InAl2BP4 in R3m, rhombohedral / BLYP (remark: doubtful: it includes the strain energy of another functional's geometry) / formation energy -0.3 eV per atom
Ag2ScSn in P4/mmm, tetragonal / DFT (LDA) / formation energy -0.3 eV per atom
CaZnCN in P4/nmm, tetragonal / MACE-MPA-0 (machine-learned potential) / formation energy -0.3 eV per atom
ReAlSi in P4/nmm, tetragonal / vdW-DF3-opt1 (remark: doubtful: it includes the strain energy of another functional's geometry) / formation energy -0.5 eV per atom
Na2HgS2 in I4/mmm, tetragonal / DFT (LDA) / formation energy -0.8 eV per atom
Ca5As8 in C2/m, monoclinic / optPBE-vdW / formation energy -0.9 eV per atom
VMnAl2 in F-43m, cubic / DFT-PBEsol / formation energy -0.3 eV per atom
Cu2CdSiS2Se2 in C2 / DFT-HSE06 / formation energy -0.6 eV per atom